DFT results

compound  symmetry  case  method  IP [eV]  measured
Zn<sub>3</sub>SO<sub>2</sub>  Cmc2<sub>1</sub>, No. 36  (1 1 0) surface plane, slab thickness = 15.5 Å  PW91  6.46  -
SnGeSTe  R3m, No. 160  (11-20) surface plane, slab thickness = 4.2 Å  PBEsol  4.85  -
Sn<sub>2</sub>CGe  R3m, No. 160  (11-20) surface plane, slab thickness = 5.9 Å  PBEsol  4.39  -
titanium(IV) oxide-II  -  (1 0 0) surface plane, slab thickness = 4.5 Å  PBEsol  7.89  TiO2 (anatase, I41/amd): ionisation energy 7.3 eV (valence band maximum relative to vacuum)
zinc-blende SiGe  F-43m  (110) surface, 5.9 Å film, hydrogen-capped  r2SCAN  4.84  -
plumbous oxide  P4/nmm, No. 129  sheet, 1 ML  r2SCAN+rVV10  4.97  -
SnZnTe<sub>3</sub>  R3m, No. 160  (11-20) surface plane, slab thickness = 8.4 Å  PBEsol  4.55  -
CdNa<sub>2</sub>Cl<sub>4</sub>  Pbam, No. 55  (0 1 0) surface plane, slab thickness = 17.7 Å  BLYP  7.14  -
B1 lead sulphide  -  (0 0 1) surface plane, slab thickness = 18.0 Å  WC  4.45  PbS (Fm-3m): ionisation energy 5 eV (photoemission threshold)
Pb5Se4Te  C2/m  (110) surface, 8.2 Å film  PBEsol  4.68  -
Rh2O3(II)-type indium sesquioxide  -  (0 1 0) surface plane, slab thickness = 11.2 Å  vdW-DF-cx  6.50  In2O3 (Ia-3): ionisation energy 8.15 eV
GaInO<sub>3</sub>  R-3, No. 148  (0001) surface plane, slab thickness = 14.1 Å  PBEsol  6.23  -